With r²SCAN+rVV10 with HSE06 band edges, we obtain for a film of MgSe₂ (110) on CaF₂ (110) a valence band lineup (MgSe₂ measured from CaF₂) of 5.17 eV and a conduction band lineup (MgSe₂ measured from CaF₂) of -1.66 eV.
With r²SCAN+rVV10 with HSE06 band edges, we obtain for Pnma MoO3(100) on Fd-3m La2Zr2O7(110) a valence band lineup (MoO₃ measured from La₂Zr₂O₇) of -1.87 eV and a conduction band lineup (MoO₃ measured from La₂Zr₂O₇) of -4.21 eV.
With r²SCAN+rVV10 with HSE06 band edges, we obtain for a film of orthorhombic perovskite BaTiO₃ (100) on CdTe (100), lattice match 2 a valence band lineup (BaTiO₃ measured from CdTe) of -2.91 eV and a conduction band lineup (BaTiO₃ measured from CdTe) of -0.682 eV.
Calculations on a film of hexagonal MoTe₂ (0001) on CdTe (111)B with r²SCAN+rVV10 with HSE06 band edges yield a valence band lineup (MoTe₂ measured from CdTe) of -0.343 eV and a conduction band lineup (MoTe₂ measured from CdTe) of -0.426 eV. Experiment gives the interface of MoTe2 with CdTe a valence band offset of 0.03 eV (MoTe2's edge is the higher, CdTe(111) film on MoTe2(0001), photoemission).
Calculations on I4/mmm Bi2O2Se(112) on P42/m La2Pd2O5(100) with r²SCAN+rVV10 with HSE06 band edges yield a valence band lineup (Bi₂O₂Se measured from La₂Pd₂O₅) of 0.657 eV and a conduction band lineup (Bi₂O₂Se measured from La₂Pd₂O₅) of -1.26 eV.
Calculations on R-3c Ga2O3(01-12) on P21/c TaON(100) with r²SCAN+rVV10 with HSE06 band edges yield a valence band lineup (Ga₂O₃ measured from TaON) of -1.50 eV and a conduction band lineup (Ga₂O₃ measured from TaON) of 0.0579 eV.
With r²SCAN+rVV10 with HSE06 band edges, we obtain for a film of BaGeO₃ (001) on GaGeTe (0001) a valence band lineup (BaGeO₃ measured from GaGeTe) of -2.22 eV and a conduction band lineup (BaGeO₃ measured from GaGeTe) of 2.48 eV.
With r²SCAN+rVV10 with HSE06 band edges, we obtain for a film of NdScO₃ (001) on AlGaAs₂ (112) [zincblende (110)], lattice match 4 (remark: 4f levels left out) a valence band lineup (NdScO₃ measured from AlGaAs₂) of -3.00 eV and a conduction band lineup (NdScO₃ measured from AlGaAs₂) of 1.37 eV.